Simulation summary

With r²SCAN, we obtain for Tl4ScIn3S8 (No. 9) a formation energy of -0.87 eV per atom.

Calculations on Mn3Fe2Si3 (No. 193) with r²SCAN yield a volume of 12.2 Å³ per atom.

Calculations on NaPt2Cu3 (No. 65) with r²SCAN yield a formation energy of -0.14 eV per atom.

With r²SCAN, we obtain for ordered Hf0.5Zr0.5I4 (No. 2) a volume of 43.9 Å³ per atom.

With the RPA on parting layers (on PBEsol's orbitals, with r2SCAN+D4's spacing and relaxation), we obtain for Nb2S5 (No. 150) an exfoliation energy by the RPA of 13.7 meV/Å².

With r2SCAN+rVV10, we obtain for ordered Sr0.5Ca0.5S (No. 123) a density of 3.17 g/cm³, an energy above competing phases of 32 meV/atom and a cohesive energy of 5.03 eV/atom.

Calculations on CaNdAlO4 (No. 63) with r²SCAN (remark: 4f levels left out) yield a computed band gap of 3.67 eV.

Calculations on HgCd2ZnO4 (Pmn21) with HSE06 yield a computed band gap of 0.75 eV.